{"compound": "anti-Ruddlesden–Popper Ca4As2O", "method": "PBEsol", "shear modulus (Hill average) [GPa]": 43.96, "Young's modulus (Hill average) [GPa]": 106.6, "elastic constant C11 [GPa]": 136.5, "elastic constant C12 [GPa]": 22.46, "elastic constant C13 [GPa]": 30.02}